Computed values

| Compound | Symmetry | Case | Method | Remark | Result |
|---|---|---|---|---|---|
| KVSO₆ | P2₁2₁2₁, no. 19 | +3.6% shear strain between [100] and [010] | LDA | - | average distance from each atom to its closest neighbor 1.658 Å; shortest bond length from V to its first coordination sphere 1.593 Å; longest center-to-vertex distance in the V coordination polyhedron 1.789 Å |
| YGaAl₂O₆ | Cm, no. 8 | on the lattice of InGaAl2O6 | PBEsol | - | average distance from each atom to its closest neighbor 1.850 Å; Y-site bond length averaged over the 6 nearest neighbours 2.193 Å |
| Mg₂AgSn₂ | I4₁/amd, no. 141 | on the lattice of Li2AgSn2 | PBEsol | - | average distance from each atom to its closest neighbor 2.715 Å; Mg-site bond length averaged over the 12 nearest neighbours 3.075 Å |
| Sn2HfTiO6 | I4mm | on the lattice of Ge2HfTiO6 | r2SCAN | - | average distance from each atom to its closest neighbor 1.980 Å; Sn-site bond length averaged over the 4 nearest neighbours 2.356 Å |
| IrMoO₅ | Amm2, no. 38 | -2.4% biaxial strain in the (001) plane, other dimensions held | r2SCAN | - | average distance from each atom to its closest neighbor 1.852 Å; shortest bond length from Ir to its first coordination sphere 1.836 Å; longest center-to-vertex distance in the Ir coordination polyhedron 2.053 Å |
| ZrSiO4 | P21 | on the lattice of ZrTiO4 | r2SCAN | - | average distance from each atom to its closest neighbor 1.719 Å; Si-site bond length averaged over the 7 nearest neighbours 2.132 Å |
| Sc₂MgTl | Fm3̄m, no. 225 | on the lattice of Li2MgTl | PBEsol | - | average distance from each atom to its closest neighbor 2.884 Å; Sc-site bond length averaged over the 8 nearest neighbours 2.884 Å |
| Al₆P₃As₂Sb | P3m1, no. 156 | on the lattice of Ga6P3As2Sb | PBE | - | average distance from each atom to its closest neighbor 2.438 Å; Al-site bond length averaged over the 4 nearest neighbours 2.474 Å |
| Na₂O | Pnma, no. 62 | +3% uniaxial strain along [100], other dimensions held | PBE | - | average distance from each atom to its closest neighbor 2.384 Å; shortest bond length from Na to its first coordination sphere 2.376 Å; longest center-to-vertex distance in the Na coordination polyhedron 2.543 Å |
| ordered Sn₀.₇₅Si₀.₂₅O₂ | R3̄, no. 148 | +1% biaxial strain in the (0001) plane, other dimensions held | PBEsol | - | average distance from each atom to its closest neighbor 1.921 Å; shortest bond length from Si to its first coordination sphere 1.846 Å; longest center-to-vertex distance in the Si coordination polyhedron 1.846 Å |
| Zr₃CN₂ | Immm, no. 71 | +2.4% shear strain between [001] and [010] | r2SCAN | - | average distance from each atom to its closest neighbor 2.304 Å; shortest bond length from N to its first coordination sphere 2.308 Å; longest center-to-vertex distance in the N coordination polyhedron 2.344 Å |
| AlB2-type TaB2 | P6/mmm | +2.25% shear strain between [11-20] and [1-100] | PBE | - | average distance from each atom to its closest neighbor 1.991 Å; shortest bond length from Ta to its first coordination sphere 2.432 Å; longest center-to-vertex distance in the Ta coordination polyhedron 2.455 Å |
| LaPt₅ | P6/mmm, no. 191 | +1.8% shear strain between [1-100] and [11-20] | r2SCAN | - | average distance from each atom to its closest neighbor 2.764 Å; shortest bond length from Pt to its first coordination sphere 2.690 Å; longest center-to-vertex distance in the Pt coordination polyhedron 2.732 Å |
| PbHgSSe | R3m, no. 160 | on the lattice of CdHgSSe | LDA | doubtful: a control may not isolate what it is meant to, or may not be quite as described | average distance from each atom to its closest neighbor 2.623 Å; Pb-site bond length averaged over the 4 nearest neighbours 2.859 Å |
| Pb₂Si₃C₃Sn₂ | R3m, no. 160 | on the lattice of Ge2Si3C3Sn2 | PBEsol | - | average distance from each atom to its closest neighbor 2.148 Å; mean first-shell distance at the Pb site 2.763 Å |
| Ga₃SeS₂ | C2/m, no. 12 | +1.6% biaxial strain in the (010) plane, other dimensions held | PBE+D3(BJ) | - | average distance from each atom to its closest neighbor 2.380 Å; shortest bond length from S to its first coordination sphere 2.361 Å; longest center-to-vertex distance in the S coordination polyhedron 2.367 Å |